LDA gives MoSi2-type AlAu2 (+1% biaxial strain in the (001) plane) a cell volume per atom of 16 Å³/atom.